DFT results

Mo(110) surface with a 1/2 ML (2×1) oxygen overlayer in threefold sites, C atom (in C5MoO5; bonded to O and Mo; one of 3 alike) of reacted Mo(CO)6 (split into C5MoO5 (on Mo and O) and CO (on Mo)), adsorbed at a surface density of 0.89 × 10¹⁴ per cm² by r2SCAN ΔSCF on r2SCAN+rVV10 geometries (remark: not checked against measurements; other products may be lower) => C 1s core-level shift (work function of the adsorbate-free surface added) with respect to C bound to O and Mo in gaseous molybdenum hexacarbonyl -2.32 eV, initial-state part of the C 1s shift (relative to C bonded to O and Mo in gaseous hexacarbonylmolybdenum, after adding the adsorbate-free surface's work function) 0.41 eV, final-state (screening) part of the C 1s shift (relative to C bonded to O and Mo in gaseous hexacarbonylmolybdenum, after adding the adsorbate-free surface's work function) -2.73 eV
OH-terminated amorphous SiO2 (4.1 OH nm⁻²), C atom (in a molecule with no bond to the surface; bonded to 3 H and C; C-C 1.52 Å; one of 2 alike) of intact adsorbed Zr(NEtMe)4, adsorbed at a surface density of 0.69 × 10¹⁴ per cm² by PBEsol ΔSCF on r2SCAN+rVV10 geometries (remark: not checked against measurements; one small patch, and a learned potential made the glass; the surface is metastable, as it has a lower form; at best metastable, as a reacted form is lower) => core-level C 1s binding-energy shift (relative to C bonded to 3 H and C in gaseous Zr(NEtMe)4) 0.02 eV
Si(100)-(2×1) with two H atoms per dimer, one at each end, C atom (in C4H12NSi; bonded to 2 H, N and C; one of 2 alike) of the adsorbed product of the step Si-H* + SiH2(NEt2)2 → Si-SiH2(NEt2)* + HNEt2, adsorbed at a surface density of 0.85 × 10¹⁴ per cm² by HSE06 ΔSCF on r2SCAN+rVV10 geometries (remark: not checked against measurements; the product may have lower forms) => core-level C 1s binding-energy shift (relative to C bonded to 2 H, N and C in gaseous SiH2(NEt2)2) -0.69 eV
1 ML H(fcc)/Ru(0001), C atom (in CHF3, which has no bond to the surface; bonded to H and 3 F) of reacted CF3 (turned into CHF3 (with H from the slab, with no bond to the surface)), adsorbed at a surface density of 0.99 × 10¹⁴ per cm² by r2SCAN ΔSCF on r2SCAN+rVV10 geometries (remark: not checked against measurements; other products may be lower) => ΔE_B(C 1s) relative to C bound to 4 H in CH4(g), with the adsorbate-free work function φ added to the Fermi-referenced E_B 6.16 eV, initial-state component of the C 1s XPS chemical shift with respect to C coordinated by 4 H in gaseous CH4, after addition of the adsorbate-free substrate's work function 7.53 eV, screening contribution to the C 1s binding energy shift with respect to C bound to 4 H in gaseous CH4, with the work function of the adsorbate-free surface added -1.37 eV
baddeleyite-type HfO2, sulfur atom occupying an oxygen lattice site complexed with a carbon atom occupying an oxygen lattice site, charge 0, on the O site with 3 Hf at 2.04 to 2.14 Å and the O site with 4 Hf at 2.14 to 2.25 Å, atom: C with 1 S at 1.82 Å and 4 Hf at 2.18 to 2.62 Å, part of the defect by r2SCAN ΔSCF (remark: such values missed their lab check) => C 1s BE shift referenced to the C_i defect with charge +4 -10.03 eV, C 1s initial-state CLS vs. C_i (q = +4) -8.68 eV, C 1s XPS shift due to final-state effects (referenced to interstitial carbon in the +4 charge state) -1.35 eV
(0001)-oriented α-Al2O3 with its surface hydroxylated to 15.3 bridging OH per nm², C atom (in C8H10O2Ru; bonded to 3 C and Ru; one of 2 alike) of the adsorbed product of the step Ru(dmbd)(CO)3 → Ru(dmbd)(CO)2* + CO (dmbd = 2,3-dimethylbutadiene), adsorbed at a surface density of 0.73 × 10¹⁴ per cm² by PBEsol ΔSCF on r2SCAN+rVV10 geometries (remark: not checked against measurements; the product may have lower forms) => core-level C 1s binding-energy shift (relative to C bonded to 3 C and Ru in gaseous Ru(dmbd)(CO)3) -1.21 eV